Computed values

Ba2Ni5Ge4 in C2/m, (100) surface, 16.2 Å film / PET-OMAD-S (machine-learned potential) / γ$_{surf}$ 1.04 J/m2
rutile VO2 in P42/mnm, (001) surface, 7.0 Å film / PBEsol / γ$_{surf}$ 1.44 J/m2
Cd$_5$S$_4$Se (11-20) surface in No. 160, 4.2 Å film / PET-OMAD-S (machine-learned potential) / γ$_{surf}$ 0.34 J/m2
ZnMgO$_2$ (010) surface in No. 59, 4.2 Å film / PBEsol / γ$_{surf}$ 0.87 J/m2
MnRuO$_4$ (010) surface in No. 65, 6.4 Å film / optB86b-vdW (remark: doubtful: it includes the strain energy of another functional's geometry) / γ$_{surf}$ 1.16 J/m2
CdMn$_2$Si (110) surface in No. 123, 3.9 Å film / PET-OMat-S (machine-learned potential) / γ$_{surf}$ 1.10 J/m2
alpha-ZrSi (010) surface, 7.6 Å film / PBE / γ$_{surf}$ 1.80 J/m2
InTaO2S2 in Cmmm, (100) surface, 13.5 Å film / PBE / γ$_{surf}$ 0.75 J/m2
SnHfS$_4$ (110) surface in No. 74, 5.2 Å film / PET-OMAD-S (machine-learned potential) / γ$_{surf}$ 0.44 J/m2
Cu$_2$MoTi (100) surface in No. 31, 8.8 Å film / LDA (remark: doubtful: it includes the strain energy of another functional's geometry) / γ$_{surf}$ 2.10 J/m2
Cd2ZnS2Se in I-4m2, (100) surface, 8.1 Å film / PBEsol / γ$_{surf}$ 0.39 J/m2
Bi$_2$Mg$_2$Ca (11-20) surface in No. 164, 9.5 Å film / PET-MAD-S 1.6 (machine-learned potential) / γ$_{surf}$ 0.62 J/m2
GaInAsSb (11-20) surface in No. 156, 8.7 Å film / PBEsol (remark: doubtful: it includes the strain energy of another functional's geometry) / γ$_{surf}$ 0.33 J/m2
GeSiN$_2$O (010) surface in No. 8, 4.5 Å film / r2SCAN (remark: doubtful: it includes the strain energy of another functional's geometry) / γ$_{surf}$ 2.25 J/m2
SnCSi$_6$ (11-20) surface in No. 160, 11.2 Å film / LDA (remark: doubtful: it includes the strain energy of another functional's geometry) / γ$_{surf}$ 1.06 J/m2
alpha-cristobalite-like CO$_2$ (100) surface, 9.9 Å film / MACE-MPA-0 (machine-learned potential) / γ$_{surf}$ -0.04 J/m2